DFT results

wurtzite GaN alloyed with Mg and Ti at 12.5% and 12.5% of the cation sites, respectively, stress-free, one quasi-random Ga36Mg6Ti6N48 cell, single domain; r2SCAN+rVV10 (remark: this method missed its lab check); piezoelectric modulus d33: 5.1 pm/V; piezoelectric modulus d31: -2.2 pm/V; piezoelectric modulus d15: -2.9 pm/V; piezoelectric strain coefficient d33,f of a laterally clamped film, along c: 3.58 pm/V